Simulation summary

Formula	System	Theory	Stretched C-H bond length in the TS geometry (bond breaking) [Å]	Absolute value of the transition-state imaginary frequency, frozen slab [cm⁻¹]	net adsorbate charge at the transition state from Bader analysis [e]	Zero-point energy correction to the forward activation energy [eV]
the reaction acac* → CH3C(O)CHC(CH2)O* + H* on Ru(10-15)	acac: acetylacetonate	rev-vdW-DF2	1.43	779	-0.88	-0.15